GdCu₂Si₂ (gadolinium copper silicide) (I4/mmm) / GGA-PBEsol / net magnetization 1.40 μB/atom
MgZn5Se4Te2 (P31m), (10-10) surface, 6.2 Å film / r²SCAN / electron affinity 3.27 eV
Ga5PAs3Sb (Cm), (010) surface, 6.0 Å film / HISS+SOC / calculated bandgap 0.94 eV
Mo-Al compound MoAl₁₂ (Im3̄), neutral aluminum self-interstitial, supercell of 52 atoms, under molybdenum-rich conditions / SCAN+rVV10 (remark: doubtful: it includes the strain energy of another functional's geometry) / formation energy E_f 2.06 eV